Calculated properties

| Formula | Space group | Theory | Remark | Result |
|---|---|---|---|---|
| MgZnNI | Pnma, orthorhombic | DFT-r2SCAN | - | V/N 20.8 Å³/atom |
| IrS₂ (iridium disulfide) | Pnma, orthorhombic | DFT-r2SCAN | - | K/μ 1.68; longitudinal sound velocity 5.41 km s⁻¹; v_t 3.12 km s⁻¹; mean sound velocity v_m 3.46 km s⁻¹; Debye characteristic temperature 402 K; amorphous limit of the lattice thermal conductivity 0.99 W m-1 K-1 |
| Nb₃SeICl₆ | P3m1, trigonal | r2SCAN+rVV10 | - | E_form -1.49 eV/atom |
| LaBi₂F₁₁ | Ibam, orthorhombic | DFT-r2SCAN | - | wavelength of the reflectance dip 630 nm; reflectance at the dip 2 % |
| C₈H₅NO₄ | Pna2₁, orthorhombic | r2SCAN+rVV10 | - | electron effective mass 5.10 m_e |
| YInTe₃ | Ama2, orthorhombic | r2SCAN with spin–orbit coupling | - | hole-band spin splitting 4 meV; spin-splitting parameter α of the valence band 0.18 eV Å; spin-orbit-induced spin splitting in the conduction band 16 meV; spin-splitting parameter α of the conduction band 0.53 eV Å |
| Mg₅Hf₃ | P4/mmm, tetragonal | DFT-r2SCAN | - | density of electronic states at ε_F 0.65 per eV per atom |
| HgSnBi₂ | R3̄m, rhombohedral | r2SCAN+rVV10 | - | reflectance at a wavelength of 450 nm 88 %; reflectance at a wavelength of 550 nm 88 %; reflectance at a wavelength of 633 nm 87 %; reflectance at a wavelength of 650 nm 87 % |
| Pt3Zn | Cmmm | DFT-r2SCAN | - | imaginary dielectric function ε_2 (interband only) at 3 eV 12; imaginary dielectric function ε_2 (interband only) at 5 eV 5.8 |
| Ag₄Au₃In₂ | C2/m, monoclinic | DFT-r2SCAN | - | bulk modulus 107 GPa |
| Li2CaHfSe4 | P2/m | DFT-r2SCAN | - | V/N 22.0 Å³/atom |
| SmCoSi | P4/nmm, tetragonal | DFT-r2SCAN | metallic, and in good metals electrons carry most of the heat | K/μ 1.67; longitudinal sound velocity 4.49 km s⁻¹; v_t 2.59 km s⁻¹; mean sound velocity v_m 2.87 km s⁻¹; Debye characteristic temperature 324 K; amorphous limit of the lattice thermal conductivity 0.77 W m-1 K-1 |